First-principles data

a slab model of the monoclinic Hf0.5Zr0.5O2 (-111) surface (P21/c, free-standing, 6 cation layers) (Hf and Zr in alternate planes, with 2 H2O taken up on each face, doped with 1 Ti for Hf per 44 Å² cell, dopants in the second cation layer at the face with the higher vacuum level before doping) was studied in PBEsol on r2SCAN+rVV10 geometries (remark: the same calculation in r2SCAN+rVV10 missed its lab check), where its Ti segregation energy relative to the film centre (negative if favourable) equals -0.004 eV per Ti.